Nb2CrB6 [P6/mmm]; LDA; electronic density of states near the Fermi level (within about 0.2 eV) 0.351 states/eV per atom; spin polarisation near the Fermi level -6.18 %; maximum local spin moment 1.192 μB; magneto-crystalline anisotropy energy per atom (positive values indicate an easy axis) 0.003 meV atom⁻¹; magnetocrystalline anisotropy energy density (positive for an easy axis) 0.050 MJ/m³; orbital part of the moment on the most strongly magnetic element -0.002 μB
NiRuPt2Si4 [Pm, monoclinic]; GGA-PBEsol; electronic density of states near the Fermi level (within about 0.2 eV) 0.361 states/eV per atom
NbMo2S3Se3 [P3m1], -0.5% uniaxial strain along [1-100]; GFN1-xTB (tight binding) (remark: doubtful: it relaxed to a cell whose proportions differ from the given one's by over 8%); electronic density of states near the Fermi level (within about 0.2 eV) 0.509 states/eV per atom; elastic strain energy 0.134 meV atom⁻¹; uniaxial stress (+ tensile, − compressive) -0.580 GPa
Ni2Pt2Co3Fe [P-4m2, tetragonal], at 4 GPa; GGA-PBEsol; electronic density of states near the Fermi level (within about 0.2 eV) 0.921 states/eV per atom; spin polarisation near the Fermi level -59.45 %; maximum local spin moment 2.848 μB
Pt6Cu2Zn [Fmmm]; LDA; electronic density of states near the Fermi level (within about 0.2 eV) 0.886 states/eV per atom
MnP-type NiGe, [001] axis strained by -1.5%, remaining dimensions unchanged; GGA-PBEsol; electronic density of states near the Fermi level (within about 0.2 eV) 0.262 states/eV per atom; elastic strain energy 2.058 meV atom⁻¹; uniaxial stress (+ tensile, − compressive) -3.225 GPa
Li5Ge [R32, rhombohedral]; WC; electronic density of states near the Fermi level (within about 0.2 eV) 0.341 states/eV per atom
Ag5Ca4Sr [P4/mmm, tetragonal], biaxial ε_∥ = +0.5%, (001) plane; HISS; electronic density of states near the Fermi level (within about 0.2 eV) 0.586 states/eV per atom
Al5Cu2NiRu2 [Cm, monoclinic]; vdW-DF; electronic density of states near the Fermi level (within about 0.2 eV) 0.419 states/eV per atom
SnAuZr [P-6m2, hexagonal]; SCAN+rVV10; electronic density of states near the Fermi level (within about 0.2 eV) 0.520 states/eV per atom
SnNiCu4 [C2, monoclinic]; HSE12s; electronic density of states near the Fermi level (within about 0.2 eV) 0.230 states/eV per atom
Sn5C4O [R-3m]; HSE; electronic density of states near the Fermi level (within about 0.2 eV) 0.169 states/eV per atom
NiRu3 [P4/mmm, tetragonal]; rMS-RPBEl; electronic density of states near the Fermi level (within about 0.2 eV) 1.279 states/eV per atom; mean magnitude of the group velocity on the Fermi surface 3.978 10⁵ m/s
TaTi3C2Si2 [Pmm2], at 9 GPa; GGA-PBEsol (remark: doubtful: the average over energy may be far from the value at the Fermi level itself, and can even change the other way); electronic density of states near the Fermi level (within about 0.2 eV) 0.537 states/eV per atom
Nb4Ta2Ti [C2/m, monoclinic]; AM05; electronic density of states near the Fermi level (within about 0.2 eV) 1.444 states/eV per atom
Pt3Nb [Pm-3m, cubic], -0.75% uniaxial deformation along [001]; LDA; electronic density of states near the Fermi level (within about 0.2 eV) 1.365 states/eV per atom; mean magnitude of the group velocity on the Fermi surface 2.507 10⁵ m/s
MnFeNi4Ga2 [P4/mmm], +3% uniaxial strain along [001]; r²SCAN; electronic density of states near the Fermi level (within about 0.2 eV) 0.352 states/eV per atom; spin polarisation near the Fermi level 0.33 %; maximum local spin moment 3.731 μB; elastic strain energy 2.301 meV atom⁻¹; uniaxial stress (+ tensile, − compressive) 2.203 GPa
FeTi2ScO6 [R3, rhombohedral]; GGA-PBEsol; electronic density of states near the Fermi level (within about 0.2 eV) 0.388 states/eV per atom; spin polarisation near the Fermi level -98.92 %; maximum local spin moment 3.405 μB
Zn3BN3 [P4/mmm, tetragonal]; r²SCAN; electronic density of states near the Fermi level (within about 0.2 eV) 0.046 states/eV per atom
FeCo2Pt5Ni2 [P2/m]; LDA; electronic density of states near the Fermi level (within about 0.2 eV) 1.143 states/eV per atom; spin polarisation near the Fermi level -52.33 %; maximum local spin moment 2.871 μB
Mn4N [Pm-3m, cubic], +1.6% uniaxial deformation along [111]; GGA-PBEsol (remark: doubtful); electronic density of states near the Fermi level (within about 0.2 eV) 0.972 states/eV per atom; spin polarisation near the Fermi level 58.72 %; maximum local spin moment 3.084 μB; elastic strain energy 2.762 meV atom⁻¹; uniaxial stress (+ tensile, − compressive) 5.421 GPa; vs experimental value: unstrained Mn4N (ε, Pm-3m): ordered moment = 3.85 μB (for Mn, 77 K, corner site Mn I (0,0,0), neutron diffraction)
ZrLa [Pm-3m, cubic]; GGA-PBEsol (remark: doubtful); electronic density of states near the Fermi level (within about 0.2 eV) 1.427 states/eV per atom; mean magnitude of the group velocity on the Fermi surface 3.196 10⁵ m/s
NbSSe [P3m1]; r2SCAN+D3(BJ); electronic density of states near the Fermi level (within about 0.2 eV) 0.916 states/eV per atom
Al6ScMg [P4/mmm, tetragonal], biaxial ε_∥ = +0.5%, (001) plane; WC; electronic density of states near the Fermi level (within about 0.2 eV) 0.420 states/eV per atom